Simulation summary

Calculations on Mo3Fe2CoB3 in Amm2 with LDA (VWN) yield a density of states within about 0.4 eV of the Fermi level of 0.785 states/eV per atom, a spin polarisation near the Fermi level of -0.21 % and a largest spin moment on one atom of 0.995 μB.
Calculations on In4GaAs5 in Imm2 with MACE-MPA-0+D3(BJ) (machine-learned potential) yield a volume of 28 Å³ per atom.